Calculated properties

* Fe4CoPb2 (R-3m, No. 166): DFT-r2SCAN density of states N(E) averaged over approximately EF ± 0.2 eV 0.439 states/eV per atom, spin polarization around the Fermi energy -30.85 %, maximum site-projected spin moment 2.783 μ_B
* La2Au4Zn2AlGa (C222, No. 21), +5.4% [100]/[010] shear strain: DFT-r2SCAN (remark: doubtful: the k-mesh, or the interpolation on it, may be too coarse) density of states N(E) averaged over approximately EF ± 0.2 eV 0.608 states/eV per atom
* D022 vanadium trialuminide (I4/mmm, No. 139), (110) biaxial strain, ε = -1%: WC density of states N(E) averaged over approximately EF ± 0.2 eV 0.247 states/eV per atom, ⟨vF⟩ 2.005 10⁵ m/s, E(ε) − E(0) 2.901 meV per atom, mean in-plane stress (negative in compression) -3.428 GPa
* Cd3Sn2SeTe4 (Imm2, No. 44), using the Pb3Sn2SeTe4 cell parameters: DFT (LDA) density of states N(E) averaged over approximately EF ± 0.2 eV 0.241 states/eV per atom